PET-OMat-S (machine-learned potential) predicts that K₂CdO₂ (potassium cadmium oxide) (I4/mmm, no. 139) (remark: without LO-TO splitting) has a highest zone-center phonon of 603 cm-1.